Simulation summary

[PBEsol] rhombohedral LiFePb2O6 (space group R3, No. 146), neutral O vacancy defect (next to 1 Fe), 40-atom cell, from the pure elements: E_form = 1.64 eV